1. Cu3MoAsSe3 (R3m), (10-11) surface: r2SCAN (remark: may be polar) γ_surf 0.59 J/m²
2. tetragonal Y2CO(001) surface (I41/amd, #141): r2SCAN γ_surf 1.08 J/m²
3. rhombohedral LiAgCl2(10-14) surface (R-3m, #166): r2SCAN γ_surf 0.18 J/m²
4. tetragonal Ta2Co2GaSb(213) surface (I-42d, #122), spin-restricted: r2SCAN+rVV10 (remark: may be polar) γ_surf 2.76 J/m²
5. tetragonal NaLa2Al3Hf2O12(110) surface (I41/acd, #142): r2SCAN (remark: perhaps lowered by a distortion) γ_surf 2.48 J/m²
6. NaMg2GaTe4 (Pmn21), (010) surface: r2SCAN+rVV10 γ_surf 0.35 J/m²
7. monoclinic Ba3Ge2S2(32-1) surface (P2/c, #13): r2SCAN γ_surf 0.45 J/m²
8. orthorhombic YHf2WRe5(101) surface (C2221, #20): r2SCAN γ_surf 2.92 J/m²
9. orthorhombic Cs6RhPd23Te12(001) surface (Immm, #71): RPBE γ_surf 0.14 J/m²
10. hexagonal CsCo3O6(0001) surface (P63/mcm, #193): r2SCAN (remark: may be polar) γ_surf 0.72 J/m²
11. hexagonal Zr4Mn3Fe3Si2(11-21) surface (P-6m2, #187): r2SCAN γ_surf 2.09 J/m²
12. tetragonal AgZnAuSiS4(101) surface (I-4, #82): r2SCAN+rVV10 γ_surf 0.47 J/m²